Simulation summary

SnMo2S3Se3 (P3m1, no. 156) | v2-sregTM | computed band gap: 0.00 eV
InAlWO6 (P-31c), +2.4% biaxial strain in the (11-20) plane | PBE0 | computed band gap: 4.69 eV
In4GaP4Bi (R3m, no. 160) | SCAN+rVV10 | computed band gap: 0.00 eV
Pd9Ni2Au (P4/mmm, no. 123), at 12 GPa | DFT-PBEsol | computed band gap: 0.00 eV